formula & space group & system & functional & remark & result \\
\hline
transition state of the gas-phase reaction RuO4 + B(OH)(OSiH3)2 → RuO3(OB(OSiH3)2)(OH) & - & singlet path; second reactant: a molecular model of boron's hydroxyl; surface modeled: silica & ωB97X-D3(BJ) & - & breaking H–O bond length 1.29 Å; Mayer bond order (MBO) of the H–O bond being broken 0.33; forming Ru–O bond length 2.22 Å; BO_Mayer(Ru–O) of the forming bond 0.45; forming H–O bond length 1.14 Å; BO_Mayer(H–O) of the forming bond 0.61 \\
the aqueous equilibrium [CoCl5(H2O)]²⁻ ⇌ [CoCl5(OH)]³⁻ + H⁺ & - & - & ωB97M-V/C-PCM//B3LYP-D4 with no outer waters and a literature proton hydration energy & the same calculation in ωB97M-V/SMD missed its lab check; a closed shell was kept, though an open one is lower; a species may have a lower form & acidity constant pK_a at 25 °C 13.5 \\
self-standing CeO2(111) film of 5 cationic layers derived from the bulk Fm-3m fluorite structure & - & with 7 adsorbed H2O per face in a 51 Å² surface unit cell & LDA on r2SCAN+rVV10 geometries & not checked against measurements & energy relative to the bulk cubic (fluorite, Fm-3m) phase and free H2O at 0 K -435.9 meV per cation \\
β-Si3N4(0001) with 6.0 OH and 6.0 NH per nm², carrying the product of O-H* + MoF6 → O-MoF5* + HF & - & reaction MoF5* + H2 → MoHF4* + HF, surface cell area 1.50 nm², p = 10 Pa & transition-state theory on rev-vdW-DF2//r2SCAN+rVV10 & not checked against measurements; the slab has a lower form & Arrhenius activation energy Ea with the adsorbed state as initial state, T = 250 °C 1.43 eV; log10 of the first-order rate constant for reaction of the adsorbed species, in s⁻¹, at 250 °C -3.9; log10 of the rate constant of the reverse reaction in s⁻¹ at 250 °C 7.2; kB T² d ln k_des/dT for the gaseous product at 250 °C 0.55 eV; common logarithm of k_des in s⁻¹ for the volatile product at 250 °C 10.7; decadic logarithm of the reaction probability per incident molecule at 250 °C -17.0 \\
bare (111)-oriented copper surface & - & surface Cu atom (bonded to 9 Cu, and to Al of the adsorbate; 0.1 Å below the adsorbate-free surface's top heavy atom) beside intact adsorbed AlF3, adsorbate coverage of 1.14 per nm² & RPBE ΔSCF on r2SCAN+rVV10 geometries & its lab check passed, but had no case like this & Cu 2p3/2 XPS peak position on a Fermi-referenced binding-energy scale calibrated with one measured line 932.91 eV; binding energy offset of the copper 2p3/2 photoemission peak from the substrate's own peak 0.10 eV \\
gas-phase reaction Al(CH3)3 + SiH(OSiH3)3 → AlH(CH3)2 + Si(CH3)(OSiH3)3 & - & second reactant: a molecular model of a hydride; surface modeled: silica & r2SCAN-D4//ωB97X-D3(BJ) & not checked against measurements & enthalpy of reaction at 298 K -14.7 kJ/mol \\
MoN(PF3)* dissociation to Mo(PF3)* and N* on β-Mo2N(001) (Mo/N termination) & - & - & optB88-vdW//rev-vdW-DF2 & this method puts whole depositions too far uphill & ΔrE for separately adsorbed species 0.33 eV \\
amorphous SiO2 surface at a coverage of 4.1 Si-CH3 groups per nm² & - & Al atom (bonded to 3 Cl, and to O of the surface) of intact adsorbed AlCl3, adsorbate coverage of 0.69 per nm² & r2SCAN on r2SCAN+rVV10 geometries & one small patch, and a learned potential made the glass & ground-state Bader charge of Al 2.41 e; Bader atomic charge q(Al) in the core-hole final state, hole charge counted 2.64 e; core-hole-induced increase in the adsorbate's Bader electron count (overestimates CT) 0.14 \\
loss of one O atom from adsorbed HCHO to the Al/Co-terminated CoAl(110) surface, leaving CH2* and O* & - & - & harmonic transition-state theory on optB88-vdW//rev-vdW-DF2 & the same calculation in rev-vdW-DF2 missed its lab check on barriers & log10 of the forward rate constant in s⁻¹ at 200 °C 7.8; log10 of the forward rate constant in s⁻¹ at 300 °C 8.8; log10 of the forward rate constant in s⁻¹ at 400 °C 9.4; common logarithm of the rate constant of the back reaction in s⁻¹ per site, at 300 °C and unit coverages 1.7; common logarithm of the reaction probability per molecule striking the surface from the gas at 300 °C 0.0 \\
W (110), bare & - & reaction Ru(EtCp)(dmpd) → C14H19Ru* + H* (by C-H scission; Ru(EtCp)(dmpd) = (2,4-dimethylpentadienyl)(ethylcyclopentadienyl)ruthenium), 1.13 nm² surface unit cell & optB88-vdW//r2SCAN+rVV10 & r2SCAN+rVV10 missed its lab check on barriers; crowded by its periodic images; from a constrained structure, not a true saddle; the adsorbed molecule has a nearly broken bond & ETS − EIS, with the adsorbed state as initial state (IS) 2.10 eV \\
process e⁻ + Si3H8 → Si2H5 + SiH3⁻ (dissociative attachment, gas phase) & - & - & B2GP-PLYP-D3(BJ)//ωB97X-D3(BJ) & not checked against measurements & thermodynamic threshold energy at 0 K 1.91 eV \\
bare anatase-phase TiO2 (101) substrate & - & surface Ti atom (bonded to 5 O, and to N of the adsorbate; 0.4 Å below the adsorbate-free surface's top heavy atom) beside the adsorbed product of the step SiMe3(NMe2) → SiMe3* + NMe2*, adsorbate coverage of 0.86 per nm² & r2SCAN+rVV10 & the product may have lower forms & d_min(Ti–O) 1.94 Å; maximum bond distance r_max(Ti–O) 2.16 Å; interatomic distance of the Ti-N bond (substrate to adsorbate) 1.90 Å \\
normal O site near the interface of an amorphous Al2O3 film on amorphous InGa3Zn2O8 & - & 6.3 Å into the amorphous InGa3Zn2O8 from interface 1, total charge +1, reaction: O-H → H on another O, sought towards the channel's middle & r2SCAN + transition-state theory with a kT/h prefactor & one path at one site in one model; not checked against measurements & log10 kf (kf in s⁻¹, ZPE-corrected) at 125 °C 5.4; log10 kf (kf in s⁻¹, ZPE-corrected) at 400 °C 8.7; log10(k_reverse [s⁻¹]) at 125 °C, incl. ZPE 7.7; log10(k_reverse [s⁻¹]) at 400 °C, incl. ZPE 10.1 \\
amorphous InGaZnO4 of low density (4.75 g/cm³) & - & O atom (bonded to 1 In, 1 Ga and 1 Zn at 1.82 to 2.03 Å), defect-free, quenched sample 7 & LAK on r2SCAN geometries & such values missed their lab check; a learned potential made the glass & NQCC C_Q for ¹⁷O 5.79 MHz \\
TaSi2 & P6222 & Co migration by the interstitial mechanism & optB86b-vdW on r2SCAN geometries & not checked against measurements & Em along [100] 2.62 eV; activation energy for migration in three dimensions 2.73 eV; solution energy at the highest saddle point, relative to bulk Co 3.64 eV \\
GaAs & - & substitutional Ru impurity at the Ga site (Ru_Ga), atoms exchanged with reservoirs of the pure elements & r2SCAN with HSE06 band edges & not checked against measurements & defect formation enthalpy with the Fermi energy at midgap 2.24 eV; most stable charge state with the Fermi level at midgap 0.00 e \\
near-interface Si dangling bond (back bonds: 2 Si, 1 O) in HfSiO4 on Si(001) & - & 0.6 Å into the Si from interface 2, the lower (001) face of Si against HfSiO4, total charge 0, reaction: Si-H → bare Si + H in a nearby bond & RPBE & one path at one site in one model; the same calculation in HSE06 missed its lab check & activation barrier in the forward direction 2.54 eV \\
RuO4 on OH/H-terminated Si(100)-(2×1), one of each per dimer, with the OH groups all on one side of the dimer row & - & molecular adsorption, coverage 0.85 nm⁻² & RPBE-D3//r2SCAN+rVV10 & not checked against measurements; the gap nearly closes, so it's sensitive to the cell and method; at best metastable, as a reacted form is lower in r2SCAN+rVV10; a bond of the surface opens & Ead (negative values indicate attraction to the surface) -2.17 eV \\
Mo (110), bare & - & reaction MoCp2H2 → MoH(C5H5)2* + H* (MoCp2H2 = bis(cyclopentadienyl)dihydridomolybdenum), surface cell area 1.12 nm², p = 10 Pa & transition-state theory on optB88-vdW//r2SCAN+rVV10 & r2SCAN+rVV10 missed its lab check on sticking probabilities; a lower path may exist; the adsorbed molecule has a nearly broken bond; the saddle may be that of another motion & Arrhenius activation energy Ea with the adsorbed state as initial state, T = 250 °C 0.27 eV; log10 of the first-order rate constant for reaction of the adsorbed species, in s⁻¹, at 250 °C 10.3 \\
dipolar dissociation (DD) channel e⁻ + GaFBr2 → Br⁻ + [GaFBr]⁺ + e⁻ (gas phase) & - & - & PBE0-D3(BJ)//ωB97X-D3(BJ) & not checked against measurements & thermodynamic threshold energy at 0 K 8.68 eV \\
hexafluoroacetylacetone (enol) adsorbed on bare bixbyite Y2O3(111) & - & coverage 0.52 per nm², intact & rev-vdW-DF2//r2SCAN+rVV10 & not checked against measurements; at best metastable, as a reacted form is lower in r2SCAN+rVV10 & Ead (negative values indicate attraction to the surface) -2.72 eV \\
amorphous HfO2 on amorphous InGaZn4O7 & - & O atom (bonded to 1 Ga at 1.83 Å, 2 Zn at 2.02 to 2.17 Å and 1 In at 2.24 Å; 6.6 Å into the amorphous InGaZn4O7 from the interface) in a stack & r2SCAN ΔSCF on HSE06 geometries & atoms' shifts narrowly missed their lab check; one small model of the interface & O 1s CLS vs. mean BE inside a-InGaZn4O7 0.19 eV \\
aqueous conversion of [NbO(O2)2(H2O)2]⁻ (pentagonal bipyramidal, singlet, ligand bound by 4 O) to [Nb(O2)2(OH)2(H2O)]⁻ (pentagonal bipyramidal, singlet, ligand bound by 4 O) & - & balanced by liquid water; ligand, in any protonation state: peroxide & ωB97M-V/SMD//B3LYP-D4 with 12 explicit outer waters and a learned potential's vibrations & not checked against measurements; unsure by about 10 kJ/mol & ΔG⦵ at 25 °C 4.0 kJ/mol \\
amorphous HfO2 surface bearing 6.7 OH groups per nm² & - & reaction SiMe2(nBu)(NMe2) → SiMe2(nBu)* + NMe2* (SiMe2(nBu)(NMe2) = butyl(dimethylamino)dimethylsilane), 1.19 nm² surface unit cell & r2SCAN+rVV10 & one patch of a glass that a learned potential made & dTS(Si–O) of the bond formed in the reaction 1.76 Å; dTS(N–Hf) of the bond formed in the reaction 2.24 Å; Si–N separation at the saddle point for the bond that breaks 2.64 Å; lower bound on the imaginary frequency of the transition state 90 cm-1 \\